Calculations on an oxygen divacancy in wurtzite zinc oxide (charge +1, spin 1/2, about C1 symmetry, nucleus: O with 4 Zn at 1.93 to 2.00 Å, 3.8 Å from the atom with the most spin) with HSE06 hybrid DFT (remark: this charge is never the stable one) yield a l = 1 component of the spin population in the atom's PAW sphere of 0.017 electrons.

With a mean-field microkinetic model on rev-vdW-DF2 (worse than guessing on published processes), we obtain for Rh deposition on the Rh(111) substrate by thermal ALD with Rh(acetylacetonate)(CO)$_2$, O$_2$ and NH$_3$ dosed in that order (doses: 10 Pa for 2 s then 100 Pa for 10 s then 100 Pa for 10 s, with 5 s purges, acac: acetylacetonate) (remark: this model missed its lab check; depends on steps whose barriers are unknown; the model has no sink for the precursor's carbon, so any that stays limits growth; self-limited growth, with solid C favoured) a net areal density of Rh atoms added per cycle at 100 °C of 1.8 atoms/nm².